Calculated properties

Q: What does r²SCAN on r²SCAN+rVV10 geometries give for a surface Ga atom (bonded to 3 N, and to C of the adsorbate; 0.1 Å above the adsorbate-free surface's top heavy atom) beside intact adsorbed CO on bare GaN(10-10) (coverage 1.01 per nm²)?
A: The ground-state Bader charge of Ga is 1.29 e and the net Bader charge of the core-ionized gallium atom, core-hole charge included is 1.52 e.